We ran r²SCAN on HSE06 geometries on a Ru interstitial defect in sapphire (Al2O3) (Q = 0, S = 1, ~S6) (remark: the ground state is unsure) and found that its net spin on all the Al atoms is -0.01 electrons, its net spin on all the O atoms is 0.43 electrons and its net spin on all the Ru atoms is 1.58 electrons.